Simulation summary

We ran DFT (r2SCAN) on Ge₇S₂Se₂Te₃ (C2/m) and found that its avg. NN distance at the Ge site (6 neighbors) is 2.883 Å.
We ran r2SCAN+rVV10 on GeSn₂Se₆ (C2/m) and found that its avg. NN distance at the Ge site (6 neighbors) is 2.595 Å.
We ran hybrid DFT (HSE06) on SrGeSe₂ (Cm) and found that its avg. NN distance at the Ge site (6 neighbors) is 3.085 Å.
When Ge3S2Se (C2/c) is calculated with DFT (r2SCAN), the avg. NN distance at the Ge site (6 neighbors) is 2.750 Å.
When K₂GeBr₄ (C2/m) is calculated with hybrid DFT (HSE06), the avg. NN distance at the Ge site (6 neighbors) is 2.838 Å.
When GeSn2Te2Se (C2) is calculated with DFT (r2SCAN), the avg. NN distance at the Ge site (6 neighbors) is 3.069 Å.
We ran hybrid DFT (HSE06) on CaGeP2O8 (C2/m) and found that its avg. NN distance at the Ge site (6 neighbors) is 1.874 Å.
We ran DFT (r2SCAN) on CaSrGe₂TeS₃ (Pm) and found that its avg. NN distance at the Ge site (6 neighbors) is 3.014 Å.
We ran hybrid DFT (HSE06) on SrGe₅Te₆ (C2/m) and found that its avg. NN distance at the Ge site (6 neighbors) is 3.044 Å.
We ran r2SCAN+rVV10 on Ge2S3Se (Pm) and found that its avg. NN distance at the Ge site (6 neighbors) is 2.444 Å.
When HfGe₃O₈ (P2/m) is calculated with DFT (r2SCAN), the avg. NN distance at the Ge site (6 neighbors) is 1.907 Å.
We ran DFT (r2SCAN) on Ge₂O₃ (P2₁/c) and found that its avg. NN distance at the Ge site (6 neighbors) is 2.176 Å.